Calculated properties

| Formula | System | Theory | Remark | Al 2p3/2 CLS relative to the substrate component [eV] |
|---|---|---|---|---|
| hydroxylated alpha-phase Al₂O₃ (0001) with 15.3 × 10¹⁴ bridging OH groups per cm² | Al atom (in C2H5Al; bonded to C, and to 3 O of the surface) of the adsorbed product of the step O-H* + O-AlEt2* → (O)2AlEt* + C2H6 (earlier: AlEt3 monomer binds at O-H and loses Et as C2H6), areal coverage of 0.73 per square nanometer | PBEsol ΔSCF on r2SCAN+rVV10 geometries | its lab check passed, but had no case like this; the product may have lower forms | -0.10 |
| bare RuAl(110) | surface Al atom (bonded to 6 Ru and 4 Al, and to F and C of the adsorbate; level with the adsorbate-free surface's top heavy atom) beside reacted hexafluorobutadiene (split into 3 × F (on Al and Ru) and C4F3 (on Al and Ru)), coverage 1.00 per nm² | RPBE ΔSCF on r2SCAN+rVV10 geometries | its lab check passed, but had no case like this; other products may be lower | 1.14 |